- GaFe₄Y (#216): DFT-r2SCAN net spin moment 1.62 μB per atom